rutile SnO$_2$, Al$_{\mathrm{Sn}}$–Zn$_{\mathrm{Sn}}$ pair, charge -2, spin 1/2, about Cs symmetry, nucleus: Sn with 6 O at 2.02 to 2.09 Å, 4.8 Å from the atom with the most spin | HSE06 (remark: the isotropic part lacks core polarization) | isotropic ¹¹⁹Sn hyperfine coupling a: 16.2 MHz | axial ¹¹⁹Sn hyperfine coupling b (A∥ = a + 2b): 0.42 MHz
monoclinic HfO2 [P21/c], Sn on Hf's site next to Ti on Hf's site, charge -1, spin 1/2, about C1 symmetry, nucleus: Sn with 6 O at 2.02 to 2.20 Å, part of the defect, 3.18 Å from the atom with the most spin | HSE06 (remark: the isotropic part lacks core polarization) | isotropic ¹¹⁹Sn hyperfine coupling a: -260 MHz | axial ¹¹⁹Sn hyperfine coupling b (A∥ = a + 2b): -1.74 MHz